Calculated properties

Compound  Symmetry  Method  Unscreened plasma frequency [eV]  Root mean square (RMS) electron velocity on the Fermi surface [×10⁵ m/s]  Product of resistivity and mean free path [×10⁻¹⁶ Ω m²]  Smallest intraband plasma frequency [eV]  Maximum Drude plasma frequency [eV]  Resistivity–mean free path product along the best axis [×10⁻¹⁶ Ω m²]
LaRhPdSn2  P21/m  r2SCAN meta-GGA  4.28  5.32  14.9  2.87  4.91  11.4